DFT results

Calculations on the initial uptake of bis(2,4-dimethylpentadienyl)ruthenium with no inhibitor on clean ruthenium (0001) versus OH-terminated amorphous Ta2O5 (4.7 OH/nm²) (precursor at 10 Pa) with transition-state theory on r2SCAN+rVV10 (no better than guessing on published processes) (remark: this method missed its lab check on sticking probabilities; first steps on ideal surfaces, not a film's selectivity; one patch of a glass that a learned potential made; the slab has a lower form; this approach missed its lab check on selectivity; uptake on Ru(0001) may be too high; uptake on Ta2O5 may be too high) yield a log10 of the uptake rate ratio of Ru(0001) to Ta2O5 at 150 °C of 0.3, a log10 of the uptake rate ratio of Ru(0001) to Ta2O5 at 250 °C of 0.2 and a log10 of the uptake rate ratio of Ru(0001) to Ta2O5 at 350 °C of 0.2.